r²SCAN-D4/SMD//B3LYP-D4 gives F⁻-induced Si–N bond scission in Si(NH$_2$)F$_2$-NHSiH$_3$ (a cluster representing silicon nitride) in water (1 M etchant, 3 more waters treated explicitly, associative channel) (remark: this method missed its lab check) a Gibbs energy of the seventh transition state relative to the separated reactants (Si-N breaks, 25 °C) of 10.8 kJ/mol and a product-complex free energy at 25 °C, referenced to the free reactants of -56.7 kJ/mol.

DLPNO-CCSD(T)/CBS//B3LYP-D4 plus ωB97M-V/SMD solvation predicts that F⁻-induced Si–N bond scission in Si(NH$_2$)F$_2$-NH$_2$ (a cluster representing silicon nitride) in water (1 M etchant, 3 more waters treated explicitly, associative channel) (remark: this method missed its lab check) has a Gibbs energy of the seventh transition state relative to the separated reactants (Si-N breaks, 25 °C) of 7.7 kJ/mol and a product-complex free energy at 25 °C, referenced to the free reactants of -61.9 kJ/mol.

ωB97M-V/SMD//B3LYP-D4 gives the cleavage of the Si–N bond by HF in water for the Si(CH$_3$)(NH$_2$)$_2$-NHSiH$_3$ cluster model of SiCN (1 M etchant, 3 more waters treated explicitly, associative channel) (remark: this method missed its lab check) a Gibbs energy of the seventh transition state relative to the separated reactants (Si-N breaks, 25 °C) of -4.0 kJ/mol and a product-complex free energy at 25 °C, referenced to the free reactants of -67.4 kJ/mol.